Calculated properties

Task: estimate the PET-OMAD-S+D3(BJ) (machine-learned potential) result for zirconium tetraiodide (P2/c, No. 13) (uniaxial strain ε = -1.2% along [100]).
Answer: volume 35 Å³/atom